Simulation summary

ωB97M-V/SMD//B3LYP-D4 run on SiGe etching by aqueous HF₂⁻ plus NH₄⁺ (cluster GeH(OH)₂-SiH₃, Ge-Si bond broken), 3 further explicit waters, etchant at 1 mol/L, its parts already together, associative path (remark: this method missed its lab check; no saddle was found, so a constrained structure stands in for it) finished: electronic energy of the first saddle point (Ge–F bond formation) measured from the separated reactants = -3.6 kJ mol⁻¹
ωB97M-V/SMD//B3LYP-D4 run on the aqueous cleavage of the Si-C bond of Si(OH)3-CH3 (a cluster model of a low-k organosilicate) by acid hydrolysis with H3O⁺, no further explicit waters, etchant at 1 mol/L, direct path with no adduct (remark: this method missed its lab check; with so few waters the separated reactants lie too high, so the etchant seems too reactive) finished: E(TS1) − E(separated reactants), H transfer = 98.9 kJ mol⁻¹, E(Int) − E(separated reactants), bond intact = 74.8 kJ mol⁻¹, electronic energy of the second transition state relative to the separated reactants (Si-O forms and Si-C breaks) = 86.8 kJ/mol, electronic energy of the post-reactive complex measured from the reactants at infinite separation = -70.3 kJ mol⁻¹